{"formula": "transition state of the gas-phase oxidative addition IrCp(CO) + SiH2Cl2 → Ir(SiH2Cl)CpCl(CO)", "case": "triplet path", "xc": "ωB97X-D3(BJ)", "r(Si–Cl) for the bond being broken [Å]": 2.77, "Si–Cl Mayer BO (bond being broken)": 0.27, "incipient Ir–Si bond distance [Å]": 2.34, "Mayer bond order between the bond-forming Ir and Si atoms": 0.85, "incipient Ir–Cl bond distance [Å]": 2.70, "Mayer bond order between the bond-forming Ir and Cl atoms": 0.48}
{"formula": "TiN(111) covered by a complete O layer continuing the N sublattice, with H on one third of the O atoms", "case": "ethanol adsorbed, 0.93 nm² cell", "xc": "transition-state theory on r2SCAN+rVV10", "remark": "not checked against measurements", "activation energy for molecular desorption from the Arrhenius equation at 250 °C [eV]": 0.70, "base-10 logarithm of the Arrhenius A factor for non-dissociative desorption in s⁻¹ at 250 °C": 16.7, "log10 of the molecular desorption rate constant in s⁻¹ at 150 °C": 8.4, "log10 of the molecular desorption rate constant in s⁻¹ at 250 °C": 10.0, "log10 of the molecular desorption rate constant in s⁻¹ at 350 °C": 11.1, "log10 of the molecular desorption rate constant in s⁻¹ at 450 °C": 11.8}
{"formula": "AlN:B (8.33 cat%), layered hexagonal structure with the layers fixed flat", "case": "clamped to the wurtzite phase's (0001) plane at -1% biaxial strain, one quasi-random Al44B4N48 cell", "xc": "r2SCAN+rVV10", "remark": "not checked against measurements", "cell length a [Å]": 3.031, "c lattice parameter [Å]": 4.657}
{"formula": "Ti(CH3CH(CH3)O)4/purge/SiH2I2/purge sequence for thermal TiSi2 ALD on C54-TiSi2(111) with Si termination", "case": "doses: 10 Pa for 2 s then 100 Pa for 10 s, with 5 s purges", "xc": "a mean-field microkinetic model on optB88-vdW//rev-vdW-DF2 (worse than guessing on published processes)", "remark": "this model missed its lab check; the model has no sink for the precursor's carbon, so any that stays limits growth; saturation is unsure, as dense layers rebuild the surface; no growth of TiSi2, with solid SiC favoured; that may be false, as this functional puts deposition too far uphill; not yet steady", "net Si loading per cycle at T = 100 °C [atoms/nm²]": 0.0061, "net Ti loading per cycle at T = 100 °C [atoms/nm²]": 0.00}
{"formula": "phosphorus interstitial in amorphous TiN", "case": "relaxed from the largest voids, mean over sites", "xc": "r²SCAN", "remark": "a learned potential made the glass", "Bader partial charge of phosphorus at the transition state of the lowest-activation-energy hop [e]": -1.33, "Bader volume of P at the transition state of the easiest hop [Å³]": 23.6, "on-site magnetic moment of phosphorus at the saddle point of the lowest-activation-energy hop [μB]": 0.0, "minimum P–neighbour separation at the saddle point of the most facile hop [Å]": 2.25}
{"formula": "bare, unpassivated (110) RuAl", "case": "surface Ru atom (bonded to 6 Al and 4 Ru, and to O of the adsorbate; 0.1 Å above the adsorbate-free surface's top heavy atom) beside intact adsorbed SOCl2, coverage 1.00 per nm²", "xc": "r2SCAN+rVV10", "remark": "partly dissociated, with a bond stretched by over 18%; at best metastable, as a reacted form is lower", "length of the shortest ruthenium–aluminum bond [Å]": 2.54, "largest bond length d(Ru–Al) [Å]": 2.66, "d_min(Ru–Ru) [Å]": 2.94, "max. Ru-Ru bond distance [Å]": 3.11, "substrate–adsorbate bond distance d(Ru–O) [Å]": 2.09}
{"formula": "the gas-phase dissociative electron attachment e⁻ + Zr(OMe)4 → Zr(OMe)3⁻ + OCH3", "xc": "ωB97M-V//ωB97X-D3(BJ)", "remark": "not checked against measurements", "thermochemical reaction threshold ΔE(0 K) [eV]": 4.56}
{"formula": "formation of the H⁺ fragment ion from gaseous OsH2⁺ by neutral loss of OsH", "xc": "ωB97M-V//ωB97X-D3(BJ)", "remark": "not checked against measurements", "dissociation energy D_0 [eV]": 7.84}
{"formula": "polar orthorhombic HfO2 (space group Pca2₁)", "case": "(011) film at +3% biaxial strain, single domain, axis 1 the long one and 3 along the polarization as counted from fluorite", "xc": "r2SCAN+rVV10", "remark": "not checked against measurements", "d33,f (clamped film, out-of-plane) [pm/V]": -3.25}
{"formula": "amorphous In-Ga-Zn oxide (In:Ga:Zn = 5:1:6)", "case": "O atom (neighbours Ga at 1.94 Å (which has 5 O), Zn at 1.99 Å (5 O), In at 2.07 Å (6 O), In at 2.20 Å (5 O)), defect-free, quenched sample 3, rearranged to a lower form, 1 eV broadening, energy scale calibrated to ZnO's measured peak", "xc": "LAK with a full core hole on r2SCAN geometries", "remark": "not checked against measurements; a learned potential made the glass", "σ_peak (O K-edge absorption, 1st of 2 peaks) [Mb]": 0.80, "O K-edge XANES peak height (absolute cross section, 2nd of 2 peaks) [Mb]": 0.90}
{"formula": "clean Ru(0001)", "case": "reaction aniline → NHPh* + H* (dissociative adsorption), 1.01 nm² cell", "xc": "rev-vdW-DF2//r2SCAN+rVV10", "remark": "r2SCAN+rVV10 missed its lab check on barriers", "ΔE‡ (from the adsorbed state) [eV]": 0.91, "energy of the transition state above the separated reactants [eV]": -2.12, "energy barrier of the reverse step [eV]": 0.61}
{"formula": "pair of neutral Se and Kr atoms in vacuum", "case": "lowest electronic state found, classical scattering by the repulsive part of the potential, Kr striking Se at rest, by laboratory energy", "xc": "scalar-relativistic r2SCAN", "remark": "not checked against measurements", "stopping cross section due to elastic nuclear collisions at 206 eV [eV Å²]": 467, "stopping cross section due to elastic nuclear collisions at 618 eV [eV Å²]": 845, "stopping cross section due to elastic nuclear collisions at 2061 eV [eV Å²]": 1500, "stopping cross section due to elastic nuclear collisions at 6183 eV [eV Å²]": 2360}
{"formula": "RhH(CO)3* fragmentation step giving RhH(CO)2* + CO* on an Rh(111) slab", "xc": "rev-vdW-DF2", "remark": "this method puts whole depositions too far uphill", "reaction energy relative to isolated adsorbed species, without coadsorbate interactions [eV]": -0.42}
{"formula": "alpha-aluminum oxide", "case": "gallium-hydrogen pair (Ga(Al)–H(i)), charge +1", "xc": "r²SCAN", "q_Bader(O) for one atom 0.9 Å from the defect center [e]": -1.54, "q_Bader(O) for one atom 1.8 Å from the defect center [e]": -1.60, "q_Bader(Al) for one atom 2.0 Å from the defect center [e]": 2.52, "q_Bader(Al) for one atom 2.1 Å from the defect center [e]": 2.52, "q_Bader(O) for one atom 2.2 Å from the defect center [e]": -1.56, "q_Bader(O) for one atom 2.3 Å from the defect center [e]": -1.61}
{"formula": "Ga,F-codoped polar orthorhombic Hf0.5Zr0.5O2 (Pca2₁) with Ga on 6.25% of cation sites and F on 3.12% of anion sites", "case": "stress-free, one quasi-random Hf15Zr15Ga2O62F2 cell", "xc": "GGA-PBEsol", "remark": "not checked against measurements", "cell length a [Å]": 5.254, "lattice constant b [Å]": 5.024, "c lattice parameter [Å]": 5.050}
{"formula": "the gas-phase reaction CH3C(O)OH + cyclo[OSiH2OSiH2OSiH2] → CH3C(O)OSiH2OSiH2OSiH2OH", "case": "second reactant: a molecular model of a siloxane ring of three Si; surface modeled: silica", "xc": "CCSD(T)//ωB97X-D3(BJ)", "remark": "not checked against measurements", "activation enthalpy ΔH‡ at 298 K for the singlet pathway from isolated reactants [kJ/mol]": 56.2}
{"formula": "3-layer WS2 with mixed 3R/2H stacking (AbA BcB CbC)", "case": "sites lettered from the bottom, anions in capitals", "xc": "LDA", "remark": "not checked against measurements", "E_VBM − E_vac (top side) [eV]": -5.376, "CB edge position vs. top vacuum level [eV]": -4.281}
{"formula": "extra tin atom in fluorosilicate glass (SiOF) with F content of 7%", "case": "charge +1, Fermi level at mid-gap, mean over cells' lowest sites", "xc": "PBEsol on r2SCAN geometries", "remark": "not checked against measurements; the glass is a bond-switching model", "solution energy with bulk tin as the reference state [eV]": 2.31, "dissolution energy with respect to a free Sn atom [eV]": -1.26}
{"formula": "gallium nitride", "case": "vacancy-hydrogen pair (Va(N)–H(i)), charge +2, C3v symmetry, atom: the defect's H, with 4 Ga as neighbours", "xc": "r²SCAN", "remark": "the H fills the vacancy", "on-site force constant along the stiffest axis (all other atoms fixed) [eV/Å²]": 1.92, "middle eigenvalue of the on-site force-constant matrix with all other atoms held fixed [eV/Å²]": 1.78, "minimum principal value of the onsite force-constant tensor Φ_ii (all other atoms clamped) [eV/Å²]": 1.71, "harmonic zero-point energy difference (H minus D) [meV]": 37}
{"formula": "Ti3AlC(001)/a-HfO2/Ti3AlC(001) stack", "case": "model's only Ti atom bonded to three Al, two Hf, one C and one O in the electrode in a stack", "xc": "PBEsol on r2SCAN geometries", "remark": "atoms' shifts narrowly missed their lab check; one small model of the interface; the stack's own moments are left out", "Ti 2p ΔBE (initial state, ref. mean line inside the electrode) [eV]": 0.37}
{"formula": "thermal ALD of RhSi on Si-terminated MnP-type RhSi(011) (b < a < c) using RhCl3 followed by SiHCl3 and then H2", "case": "doses: 10 Pa for 2 s then 100 Pa for 10 s then 100 Pa for 10 s, with 5 s purges", "xc": "a mean-field microkinetic model on RPBE//rev-vdW-DF2 (worse than guessing on published processes)", "remark": "this model missed its lab check; growth from the precursor alone may be false; saturation is unsure, as dense layers rebuild the surface; unlimited, CVD-like growth from an endless supply of gas, off the film's composition", "net Rh loading per cycle at T = 400 °C [atoms/nm²]": 28000, "net Si loading per cycle at T = 400 °C [atoms/nm²]": 0.18}
{"formula": "gas-phase ion-pair formation e⁻ + AgCl(CNMe) → AgCl⁻ + CNMe⁺ + e⁻", "case": "CNMe: methyl isocyanide", "xc": "B2GP-PLYP-D3(BJ)//ωB97X-D3(BJ)", "remark": "not checked against measurements", "thermochemical reaction threshold ΔE(0 K) [eV]": 11.49}
{"formula": "amorphous indium-gallium oxide with a cation ratio of In:Ga = 1:2", "xc": "r²SCAN", "remark": "a learned potential made the glass", "average bonded In-O interatomic distance [Å]": 2.176, "average bonded Ga-O interatomic distance [Å]": 1.907, "mean coordination number (CN) of In": 5.50, "mean coordination number (CN) of Ga": 4.51, "mean coordination number (CN) of O": 3.23}
{"formula": "tetragonal (P42/nmc) Hf0.5Zr0.5O2 with Ba on 9.38% of the cation sites and compensating vacancies on 4.69% of the O sites", "case": "stress-free, one quasi-random Zr15Hf14Ba3O61 cell", "xc": "GGA-PBEsol", "remark": "not checked against measurements; the tetragonal cell is distorted, and is tetragonal only on average", "calculated E_g (counting any defect levels) [eV]": 3.82}
{"formula": "amorphous InZnO_x (In/Zn = 2/1)", "case": "Zn atom (bonded to 4 O at 1.95 to 2.04 Å), defect-free, quenched sample 1", "xc": "r2SCAN with semicore states", "remark": "such values missed their lab check; a learned potential made the glass; the sign means little, as η is near 1", "⁶⁷Zn quadrupolar coupling constant C_Q [MHz]": -15.3}
{"formula": "amorphous Si3N4 with 4.3 NH2 and 4.3 NH per nm²", "case": "1-hexene adsorbed, 1.16 nm² cell", "xc": "transition-state theory on r2SCAN+rVV10", "remark": "not checked against measurements; one patch of a glass that a learned potential made; the slab has a lower form", "activation energy for molecular desorption from the Arrhenius equation at 250 °C [eV]": 0.54, "base-10 logarithm of the Arrhenius A factor for non-dissociative desorption in s⁻¹ at 250 °C": 16.8, "log10 of the molecular desorption rate constant in s⁻¹ at 150 °C": 10.3, "log10 of the molecular desorption rate constant in s⁻¹ at 250 °C": 11.6, "log10 of the molecular desorption rate constant in s⁻¹ at 350 °C": 12.4, "log10 of the molecular desorption rate constant in s⁻¹ at 450 °C": 12.9}
{"formula": "a Si dangling bond (backed by three Si) near the interface of HfO2 on Si(001)", "case": "0.7 Å into the Si from interface 2, the lower (001) face of Si against HfO2, total charge 0, reaction: Si• + HCl → Si-Cl + H", "xc": "r2SCAN+rVV10", "remark": "one path at one site in one model; the released atom ends up bonded, not free; the products have a lower arrangement; not checked against measurements", "E_TS − E_FS [eV]": 1.08, "reaction energy [eV]": -1.04}
{"formula": "layered hexagonal (held flat) Ga0.75Sc0.25N with B on 2.08% of the cation sites", "case": "stress-free, one quasi-random Ga35Sc12BN48 cell", "xc": "HSE06 on r2SCAN+rVV10 geometries", "remark": "not checked against measurements", "valence-band maximum relative to that of the wurtzite phase, aligned at the anions [eV]": 0.76, "shift of the conduction band minimum from its wurtzite-phase value, referenced to the anions [eV]": -0.07}
{"formula": "oxo-transfer reaction MoO3 + CO → MoO2 + CO2 in the gas phase", "xc": "CCSD(T)//ωB97X-D3(BJ)", "remark": "the same calculation in ωB97M-V missed its lab check on activation energies; the saddle lies below the separated products; part of the path wasn't followed, so the barrier may be higher; its basis overbinds saddles with such heavy atoms, so the barrier is probably too low", "298 K enthalpy of the transition structure on the singlet PES relative to infinitely separated reactants [kJ/mol]": -40.6}
{"formula": "non-crystalline In–Ga–Zn oxide with [In]:[Ga]:[Zn] = 3:1:1", "case": "O atom (bonded to 1 In, 1 Ga and 1 Zn; 2.92 Å from the defect) at an O vacancy (charge 0; the missing O was bonded to 3 In; nearest metals In at 1.7 Å, In at 2.0 Å, In at 2.6 Å, Zn at 3.3 Å and In at 3.6 Å)", "xc": "LAK on r2SCAN geometries", "remark": "such values missed their lab check; a learned potential made the glass", "oxygen-17 quadrupolar coupling C_Q [MHz]": 3.10}
{"formula": "gas-phase dissociative ionization e⁻ + Zr(NEtMe) → Zr + NEtMe⁺ (rearranged) + 2 e⁻", "xc": "B2GP-PLYP-D3(BJ)//ωB97X-D3(BJ)", "remark": "not checked against measurements; a ground state's spin is unsure; an atom's spin-orbit lowering may be too small", "thermochemical reaction threshold ΔE(0 K) [eV]": 8.68}
{"formula": "gaseous RuCl2Br2⁻", "case": "quartet, anion of: dibromodichlororuthenium", "xc": "r2SCAN-D4//ωB97X-D3(BJ)", "sextet–quartet electronic energy gap, E(sextet) − E(quartet) [eV]": 0.05, "E_elec(S = 1/2) − E_elec(S = 3/2) [eV]": 0.52}